When a surface In atom (bonded to 3 As, and to F of the adsorbate; 0.4 Å below the adsorbate-free surface's top heavy atom) beside reacted NF3 (split into F2N (on As) and F (on Ga and In)) on bare In0.5Ga0.5As (110) substrate (coverage = 0.69/nm2) is calculated with PBEsol ΔSCF on r²SCAN+rVV10 geometries (remark: its lab check passed, but had no case like this; the alloy is an ordered stand-in; its calibration, in a metal, may not carry over; other products may be lower), the In 3d5/2 BE (vs. E_vac of the adsorbate-free surface, one-point calibration to experiment) is 449.21 eV.

When a surface In atom (bonded to 5 O, and to Cl of the adsorbate; 1.7 Å below the adsorbate-free surface's top heavy atom; one of 2 alike) beside reacted SiMe3Cl (split into C3H9Si (on O) and Cl (on In)) on hydroxylated bixbyite In2O3(111), with 3.4 bridging OH per nm² (coverage 0.56 per nm²) is calculated with r²SCAN ΔSCF on r²SCAN+rVV10 geometries (remark: its lab check passed, but had no case like this; its calibration, in a metal, may not carry over; other products may be lower), the In 3d5/2 BE (vs. E_vac of the adsorbate-free surface, one-point calibration to experiment) is 448.67 eV.

We ran r²SCAN ΔSCF on r²SCAN+rVV10 geometries on an In atom (bonded to 3 C, and to O of the surface) of intact adsorbed InMe3 on β-Si3N4(0001) with 6.0 OH and 6.0 NH per nm² (coverage 0.67 per nm²) (remark: its lab check passed, but had no case like this; the surface is metastable, as it has a lower form; its calibration, in a metal, may not carry over) and found that its In 3d5/2 BE (vs. E_vac of the adsorbate-free surface, one-point calibration to experiment) is 449.51 eV.

We ran r²SCAN ΔSCF on r²SCAN+rVV10 geometries on an In atom (bonded to 4 W of the surface) of reacted InCl3 (split into In (on W) and 3 × Cl (on W)) on uncovered (110) face of tungsten (coverage = 0.88/nm2) (remark: its lab check passed, but had no case like this; its calibration, in a metal, may not carry over; other products may be lower) and found that its In 3d5/2 core-level binding energy relative to EF (calibrated against one experimental peak) is 443.12 eV.

When an In atom (bonded to 3 Cl, and to 3 Rh of the surface) of intact adsorbed InCl3 on uncovered (111) face of rhodium (coverage = 1.01/nm2) is calculated with r²SCAN ΔSCF on r²SCAN+rVV10 geometries (remark: its lab check passed, but had no case like this; its calibration, in a metal, may not carry over; at best metastable, as a reacted form is lower), the In 3d5/2 core-level binding energy relative to EF (calibrated against one experimental peak) is 443.98 eV.